DFT results

* the reaction Ir(CH2CHCH2)(CO)3* → Ir(CH2CCH2)(CO)3* + H* on Ir(211) precovered with 7.7 CO per nm², 1.82 nm² cell: harmonic transition-state theory on optB88-vdW//rev-vdW-DF2 (remark: the same calculation in rev-vdW-DF2 missed its lab check on clean surfaces' barriers; an adsorbed state may be short-lived; it may split as it lands; may be too fast, as any rise to the separated fragments isn't counted) 200 °C forward rate constant, log10(k/s⁻¹) 13.0, 300 °C forward rate constant, log10(k/s⁻¹) 13.1, 400 °C forward rate constant, log10(k/s⁻¹) 13.1